1. CHC(O)O* → CO2* + CH* on Ru(10-11): rev-vdW-DF2 transition-state C–C bond length for the bond being broken 1.85 angstrom, absolute value of the transition-state imaginary frequency, frozen slab 541 cm^-1, net charge on the adsorbate at the saddle point (Bader partitioning) -1.20 e, zero-point vibrational energy correction to the forward reaction barrier -0.10 eV